Calculated properties

Formula  System  Theory  Remark  Trap level Et − Ev (3+/2+) [eV]  Trap level Et − Ev (2+/1+) [eV]  Trap level Et − Ev (1+/0) [eV]  Trap level Et − Ev (0/1−) [eV]  Trap level Et − Ev (3+/1+) [eV]  Trap level Et − Ev (1+/1−) [eV]
melt-quenched amorphous O0.6667Ti0.3333  Au_i, mean value for the sites sampled  r²SCAN  the same calculation in HSE06 failed its lab check; a learned potential made the glass  1.38  1.04  2.83  2.78  1.21  2.80